Computed values

Task: estimate the ωB97X-D3(BJ) result for the gas-phase protolysis Ta(NH2)Br4 + NH3 → Ta(NH2)2Br3 + HBr.
Answer: Ta-N distance (new bond in the first product) 1.97 Å, Ta-N Mayer bond order (new bond in the first product) 1.25, Hirshfeld charge on the Ta in the first product 0.61 e, H-Br distance (new bond in the second product) 1.42 Å and H-Br Mayer bond order (new bond in the second product) 0.99